Si(110) covered with hydrogen except at the reacting site, band of the Ge-Cl stretch of Cl bonded to Ge (one mode per cell) at the reacting site after the step SiHCl3(g) → SiHCl2* + Cl* (at two bonded surface atoms (bare Ge and bare Ge)), 1.3 nm² cell
functional: rev-vdW-DF2
remark: the product may have lower forms
harmonic wavenumber: 349 cm-1

α-cristobalite SiO2(101) surface with 4.9 single silanol groups per nm², band of the rock of CH3 bonded to C (mixed with the rock of CH2 bonded to C and N; the 2nd highest in wavenumber of 3 such; one mode per cell) at the reacting site after the step O-H* + SiMe3(NEt2) → O-SiMe2(NEt2)* + CH4, 1.6 nm² cell
functional: r²SCAN+rVV10
remark: such values missed their lab check in r2SCAN+rVV10; the product may have lower forms
harmonic wavenumber: 1143 cm-1